We ran rev-vdW-DF2 on SiH3CH3 adsorbed on Si-terminated CoSi2(111) precovered with 5.4 Co per nm² (1.12 nm² cell) (remark: an adsorbed state may be short-lived; it may split as it lands) and found that its shortest bond from adsorbate Si to surface Co is 2.35 Å, its shortest bond from adsorbate Si to surface Si is 2.84 Å, its shortest bond from adsorbate H to surface Co is 1.53 Å, its longest C-H bond length within the adsorbate is 1.12 Å, its C-Si bond length within the adsorbate is 1.90 Å and its longest Si-H bond length within the adsorbate is 1.86 Å.